1. ordered Mg₀.₂₅Zn₀.₇₅Se (P-43m), bismuth atom occupying a magnesium lattice site (Bi_Mg), ordered alloy: HSE06 (remark: this charge state isn't settled) shortest Bi–Se separation, defect charge +2 2.72 Å, Bi dopant offset from the lattice site at q = +2 0.01 Å